First-principles data

Compound, Symmetry, Case, experiment, Functional, Remark, Result
InAgTe2, Pna21, -, "InAgTe2 (chalcopyrite, I-42d): refractive index 3.4", B1WC, -, strong-absorption onset (α = 10 μm⁻¹) 2.210 eV; reflectance (589 nm) 29.53 %; refractive index n (λ = 589 nm) 3.339; imaginary part of the refractive index at 589 nm 0.356; refractive index n (λ = 193 nm) 1.693; imaginary part of the refractive index at 193 nm 2.214
Cd2Zn2SSe3, P-421m, on the lattice of Mg2Zn2SSe3, -, WC, -, strong-absorption onset (α = 10 μm⁻¹) 2.632 eV; reflectance (589 nm) 24.20 %; refractive index n (λ = 589 nm) 2.909; imaginary part of the refractive index at 589 nm 0.266; refractive index n (λ = 193 nm) 1.959; imaginary part of the refractive index at 193 nm 1.837
In6PAs5, R3, -, -, PBE0, -, strong-absorption onset (α = 10 μm⁻¹) 2.727 eV; reflectance (589 nm) 29.13 %; refractive index n (λ = 589 nm) 3.321; imaginary part of the refractive index at 589 nm 0.268; refractive index n (λ = 193 nm) 2.131; imaginary part of the refractive index at 193 nm 2.875
BiCl3, Pmmn, -, -, r2SCAN+D3(BJ), -, strong-absorption onset (α = 10 μm⁻¹) 4.013 eV; reflectance (589 nm) 15.69 %; refractive index n (λ = 589 nm) 2.312; imaginary part of the refractive index at 589 nm 0.000; refractive index n (λ = 193 nm) 1.482; imaginary part of the refractive index at 193 nm 1.721
CdPb3Se4, Amm2, at 1 GPa, -, M08-SO, -, strong-absorption onset (α = 10 μm⁻¹) 3.519 eV; reflectance (589 nm) 29.58 %; refractive index n (λ = 589 nm) 3.385; refractive index n (λ = 193 nm) 1.728; imaginary part of the refractive index at 193 nm 2.979
BeCu2GeS4, Ama2, -, -, DFT-HSE06, -, strong-absorption onset (α = 10 μm⁻¹) 3.327 eV; reflectance (589 nm) 21.65 %; imaginary part of the refractive index at 589 nm 0.040; refractive index n (λ = 193 nm) 2.838; imaginary part of the refractive index at 193 nm 1.639
Ga2SeSTe, Cc, +4.5% shear strain between [010] and [001], -, DFT-r2SCAN, -, strong-absorption onset (α = 10 μm⁻¹) 2.824 eV; reflectance (589 nm) 23.78 %; refractive index n (λ = 589 nm) 2.904; imaginary part of the refractive index at 589 nm 0.001; refractive index n (λ = 193 nm) 1.979; imaginary part of the refractive index at 193 nm 1.975
AlGa4In3P8, Pm, -, -, DFT-r2SCAN, -, strong-absorption onset (α = 10 μm⁻¹) 2.808 eV; reflectance (589 nm) 30.32 %; refractive index n (λ = 589 nm) 3.450; imaginary part of the refractive index at 589 nm 0.058; refractive index n (λ = 193 nm) 1.423; imaginary part of the refractive index at 193 nm 2.808
BiSeI, P21/m, -, -, HSE06+D3, -, strong-absorption onset (α = 10 μm⁻¹) 2.830 eV; reflectance (589 nm) 27.74 %; refractive index n (λ = 589 nm) 3.226; imaginary part of the refractive index at 589 nm 0.001; refractive index n (λ = 193 nm) 0.723; imaginary part of the refractive index at 193 nm 1.867
Ga5N3As2, C2, -, -, DFT-PBEsol, -, strong-absorption onset (α = 10 μm⁻¹) 2.126 eV; reflectance (589 nm) 34.76 %; refractive index n (λ = 589 nm) 3.819; imaginary part of the refractive index at 589 nm 0.435; refractive index n (λ = 193 nm) 2.057; imaginary part of the refractive index at 193 nm 2.390
YLa3Cd2O8, Amm2, -, -, DFT-PBEsol, -, strong-absorption onset (α = 10 μm⁻¹) 3.759 eV; reflectance (589 nm) 17.15 %; refractive index n (λ = 589 nm) 2.414; imaginary part of the refractive index at 589 nm 0.005; refractive index n (λ = 193 nm) 2.260; imaginary part of the refractive index at 193 nm 1.382
CS2, Cmce, -, -, HLE16, -, strong-absorption onset (α = 10 μm⁻¹) 3.729 eV; reflectance (589 nm) 12.41 %; refractive index n (λ = 589 nm) 2.088; imaginary part of the refractive index at 589 nm 0.000; refractive index n (λ = 193 nm) 1.030; imaginary part of the refractive index at 193 nm 0.003
CBrN, I4mm, at 2 GPa, -, rev-vdW-DF2, -, strong-absorption onset (α = 10 μm⁻¹) 5.528 eV; reflectance (589 nm) 9.573 %; refractive index n (λ = 589 nm) 1.896; imaginary part of the refractive index at 589 nm 0.000; refractive index n (λ = 193 nm) 1.839; imaginary part of the refractive index at 193 nm 1.347
Pb3MoO6, C2/m, -1% biaxial strain in the (001) plane, -, DFT-r2SCAN, -, strong-absorption onset (α = 10 μm⁻¹) 2.305 eV; reflectance (589 nm) 30.12 %; refractive index n (λ = 589 nm) 3.421; imaginary part of the refractive index at 589 nm 0.190; refractive index n (λ = 193 nm) 1.895; imaginary part of the refractive index at 193 nm 1.230
TaNaF6, R-3m, -, -, DFT-r2SCAN, -, strong-absorption onset (α = 10 μm⁻¹) 7.021 eV; reflectance (589 nm) 3.823 %; refractive index n (λ = 589 nm) 1.486; imaginary part of the refractive index at 589 nm 0.000; refractive index n (λ = 193 nm) 1.822; imaginary part of the refractive index at 193 nm 0.000
TeSe3O8, Pm, +2% uniaxial strain along [010], -, r2SCAN+D3(BJ), -, strong-absorption onset (α = 10 μm⁻¹) 4.274 eV; reflectance (589 nm) 14.15 %; refractive index n (λ = 589 nm) 2.206; imaginary part of the refractive index at 589 nm 0.000; refractive index n (λ = 193 nm) 2.102; imaginary part of the refractive index at 193 nm 1.510
wurtzite GaAs, -, +3.6% shear strain between [0001] and [1-100], unstrained GaAs (F-43m): refractive index 3.3 (below the gap), DFT-PBEsol, -, strong-absorption onset (α = 10 μm⁻¹) 1.936 eV; reflectance (589 nm) 40.32 %; refractive index n (λ = 589 nm) 4.362; imaginary part of the refractive index at 589 nm 0.694; refractive index n (λ = 193 nm) 1.011; imaginary part of the refractive index at 193 nm 2.541
MgZn3S4, Cmmm, -, -, PBE0, -, strong-absorption onset (α = 10 μm⁻¹) 4.338 eV; reflectance (589 nm) 20.47 %; refractive index n (λ = 589 nm) 2.652; imaginary part of the refractive index at 589 nm 0.002; refractive index n (λ = 193 nm) 3.582; imaginary part of the refractive index at 193 nm 2.130
defect chalcopyrite Ga2MnSe4, -, +0.5% uniaxial strain along [001], -, DFT-r2SCAN, -, strong-absorption onset (α = 10 μm⁻¹) 2.881 eV; reflectance (589 nm) 24.19 %; refractive index n (λ = 589 nm) 2.934; imaginary part of the refractive index at 589 nm 0.073; refractive index n (λ = 193 nm) 2.140; imaginary part of the refractive index at 193 nm 1.843
AlAgSe2, P-4m2, "+3% biaxial strain in the (001) plane, other dimensions held", "unstrained AlAgSe2 (chalcopyrite, I-42d): refractive index 2.47", DFT-HSE06, -, strong-absorption onset (α = 10 μm⁻¹) 3.526 eV; reflectance (589 nm) 17.87 %; refractive index n (λ = 589 nm) 2.459; imaginary part of the refractive index at 589 nm 0.109; refractive index n (λ = 193 nm) 2.286; imaginary part of the refractive index at 193 nm 1.491
AuS2Cl, C2221, +0.5% uniaxial strain along [100], -, rev-vdW-DF2, -, strong-absorption onset (α = 10 μm⁻¹) 1.297 eV; reflectance (589 nm) 48.93 %; refractive index n (λ = 589 nm) 2.668; imaginary part of the refractive index at 589 nm 2.728; refractive index n (λ = 193 nm) 1.970; imaginary part of the refractive index at 193 nm 1.402
Ta2NiO6, Cmmm, -, -, DFT-PBEsol, not the ground state, strong-absorption onset (α = 10 μm⁻¹) 2.184 eV; reflectance (589 nm) 25.39 %; refractive index n (λ = 589 nm) 2.973; imaginary part of the refractive index at 589 nm 0.394; refractive index n (λ = 193 nm) 1.759; imaginary part of the refractive index at 193 nm 1.294
chalcopyrite MgSiAs2, I-42d, -, -, DFT-r2SCAN, -, strong-absorption onset (α = 10 μm⁻¹) 2.612 eV; reflectance (589 nm) 31.25 %; refractive index n (λ = 589 nm) 3.535; imaginary part of the refractive index at 589 nm 0.007; refractive index n (λ = 193 nm) 1.616; imaginary part of the refractive index at 193 nm 2.450
InSiTe3, P-31m, +3% shear strain between [11-20] and [1-100], -, rev-vdW-DF2, -, strong-absorption onset (α = 10 μm⁻¹) 1.172 eV; reflectance (589 nm) 41.77 %; refractive index n (λ = 589 nm) 3.750; imaginary part of the refractive index at 589 nm 1.788; refractive index n (λ = 193 nm) 0.956; imaginary part of the refractive index at 193 nm 2.308